Compound & Symmetry & System & Theory & Remark & Result \\
\hline
Sr$_3$GeO & #62 & at 2 GPa & MN12-SX & - & real refractive index (193 nm) 1.229; imaginary part of the refractive index at 193 nm 1.356 \\
Y2HgAl & P4/mmm & on the lattice of Y2ZnAl & HSE12 & - & average DOS within approximately ±0.2 eV of the Fermi level 0.266 states/eV per atom; average Fermi velocity 6.987 10⁵ m/s \\
Sr$_3$TiGeO$_7$ & #107 & on the lattice of Sr3TiSnO7 & hybrid DFT (HSE06) & - & calculated minimum direct energy gap 3.688 eV \\
Ga$_3$AlP$_2$SbAs & #1 & at 2 GPa & DFT (r2SCAN) & - & m$_e$* 0.17 m₀ \\
Zn$_2$Sn$_2$BiAsSb$_2$ & #1 & +2.4% uniaxial strain along [001] & DFT-PBEsol & - & distance from Sn to its farthest first-shell neighbor 2.909 Å; average strain perpendicular to the loading direction -0.663 % \\
TiW2Mn & P4/nmm & - & SevenNet-l3i5 (machine-learned potential) & - & min. optical phonon freq. at Γ (imag. as negative) 63.88 cm⁻¹ \\
Sr2IrBiO6 & P-1 & - & hybrid DFT (HSE06) & not the ground state; doubtful & mean atomic volume 14 A^3/atom \\
BaSr2Cd3O6 & C2 & - & r²SCAN+rVV10 & - & formation energy -2.0 eV/atom \\
In$_3$GaN$_3$Sb & #156 & +1.5% uniaxial strain along [0001], other dimensions held & r²SCAN+rVV10 & - & average DOS within approximately ±0.2 eV of the Fermi level 0.166 states/eV per atom; strain energy 0.619 meV/atom; uniaxial stress (tension positive) 0.934 GPa \\
C$_{28}$H$_{24}$N$_2$O$_4$S$_4$ & #2 & at 1.5 GPa & HSEsol & - & calculated E$_{gap}$ 1.5 eV \\
Cr$_4$AlGa & #129 & - & hybrid DFT (HSE06) & - & average DOS within approximately ±0.4 eV of the Fermi level 0.472 states/eV per atom \\
Ta$_7$Si & #139 & - & MACE-MPA-0 (machine-learned potential) & - & mean atomic volume 17 A^3/atom \\